Crystal & Symmetry & System & Functional & Result \\
\hline
Ta$_2$Nb$_4$C$_3$ & Cm & - & HSE06 & near-Fermi-level density of states (DOS, window half-width ≈ 0.4 eV) 0.234 states/eV per atom \\
PuIn3 & Pm-3m & - & r2SCAN & near-Fermi-level density of states (DOS, window half-width ≈ 0.4 eV) 1.448 states/eV per atom; highest spin magnetic moment among all atomic sites 5.523 Bohr magnetons \\
Mg$_3$Ir$_2$Cu & C2/m & - & vdW-DF-cx & near-Fermi-level density of states (DOS, window half-width ≈ 0.4 eV) 0.289 states/eV per atom \\
Ba$_2$SrMg & P4/mmm & - & HSE03 & near-Fermi-level density of states (DOS, window half-width ≈ 0.4 eV) 1.118 states/eV per atom \\
Ba$_2$ScPd$_4$Sb$_3$ & C222 & Rb at the Ba position (Rb$_{Ba}$), on 1 of 6 sublattice sites & r2SCAN & near-Fermi-level density of states (DOS, window half-width ≈ 0.4 eV) 0.534 states/eV per atom \\
Hf2TiTaN & P4/mmm & - & r2SCAN & near-Fermi-level density of states (DOS, window half-width ≈ 0.4 eV) 0.649 states/eV per atom \\
ordered LaP$_{0.25}$Sb$_{0.25}$As$_{0.5}$ & Cmmm & - & BLYP & near-Fermi-level density of states (DOS, window half-width ≈ 0.4 eV) 0.167 states/eV per atom \\
Y$_4$Pd$_3$Cu & Pmm2 & neutral Pd interstitial (Pd$_{i}$), supercell of 32 atoms & HSE06 & near-Fermi-level density of states (DOS, window half-width ≈ 0.4 eV) 0.550 states/eV per atom \\
Hf4GaC2Se & P-6m2 & Pb substituting for Ga, 1 in 4 & SG4 & near-Fermi-level density of states (DOS, window half-width ≈ 0.4 eV) 0.240 states/eV per atom \\
NiAl$_2$B$_2$ & P4/mbm & - & LDA & near-Fermi-level density of states (DOS, window half-width ≈ 0.4 eV) 0.292 states/eV per atom \\
W$_5$AlN$_6$ & P3m1 & neutral Al monovacancy (V$_{Al}$), supercell of 48 atoms & HSE06 & near-Fermi-level density of states (DOS, window half-width ≈ 0.4 eV) 0.424 states/eV per atom \\
InAl$_5$P$_4$Sb$_2$ & P3m1 & Ge at the Sb position (Ge$_{Sb}$) (next to 1 Al and 3 In), on 1 of 6 sublattice sites & PBEsol & near-Fermi-level density of states (DOS, window half-width ≈ 0.4 eV) 0.080 states/eV per atom \\
ZrCu$_4$Zn & F$\bar{4}$3m & neutral Zn monovacancy (V$_{Zn}$), supercell of 24 atoms & HSE03 & near-Fermi-level density of states (DOS, window half-width ≈ 0.4 eV) 0.387 states/eV per atom \\
ordered Zr$_{0.5}$Ti$_{0.5}$Se$_{0.5}$Te$_{1.5}$ & Pm & Fe at the Ti position (Fe$_{Ti}$), 12.5% Fe-doped & rVV10 & near-Fermi-level density of states (DOS, window half-width ≈ 0.4 eV) 0.476 states/eV per atom; spin polarization near E$_F$ -8.31 %; total spin moment per cell 1.175 Bohr magnetons; highest spin magnetic moment among all atomic sites 1.654 Bohr magnetons \\
La$_3$Rh$_{18}$Ga$_2$Si$_{10}$ & C2 & far configuration & rev-vdW-DF2 & near-Fermi-level density of states (DOS, window half-width ≈ 0.4 eV) 0.390 states/eV per atom \\
Pt$_2$Bi$_3$Te & P$\bar{3}$ & Se at the Te position (Se$_{Te}$), on 1 of 6 sublattice sites & BEEF-vdW & near-Fermi-level density of states (DOS, window half-width ≈ 0.4 eV) 0.482 states/eV per atom \\